DFT results

With DFT (r2SCAN), we obtain for C substituting for N (site 2 of 3) in Al4N3P (space group Pm) (1 in 12) a substitution energy E_sub of 3.08 eV.
Calculations on Ge substituting for Ga in La5Ru3Ga2 (space group I213) (1 in 8) with DFT (PBEsol) yield a substitution energy E_sub of -0.37 eV.
Calculations on Ni substituting for Pt in MgScPtCu (space group F-43m) (1 in 8) with optB88-vdW (remark: doubtful: it includes the strain energy of another functional's geometry) yield a substitution energy E_sub of 1.69 eV.
Calculations on W-site Lu (LuW) in WAl5 (space group P6_322, No. 182) (1 in every 8 substituted) with DFT (r2SCAN) (remark: doubtful) yield a substitution energy E_sub of 1.02 eV.